Simulation summary

crystal  case  functional  remark  bond length O-Si [Å]  bond length O-W (to the adsorbate) [Å]
OH-terminated amorphous SiO2 (4.1 OH nm⁻²)  surface O atom (bonded to Si, and to W of the adsorbate; 0.4 Å below the adsorbate-free surface's top heavy atom) beside the adsorbed product of the step O-H* + O-W(NtBu)2(NMe2)* → (O)2W(NtBu)2* + HNMe2 (earlier: W(NtBu)2(NMe2)2 binds at O-H and loses NMe2 as HNMe2), adsorbed at an areal density of 0.69/nm²  r²SCAN+rVV10  one small patch, and a learned potential made the glass; the surface is metastable, as it has a lower form; the product may have lower forms  1.61  1.95